Calculated properties

At the optB88-vdW//rev-vdW-DF2 level, CH3OH* + F* → CH3O* + HF* over Mo(110) at an F precoverage of 7.1 per nm² (lateral cell area: 1.12 nm²) (remark: the same calculation in rev-vdW-DF2 missed its lab check on clean surfaces' barriers; the layer rearranges into a higher form than its reference, and a lower one may exist; an adsorbed state may be short-lived) shows a reverse reaction barrier with respect to separately adsorbed products of 0.43 eV.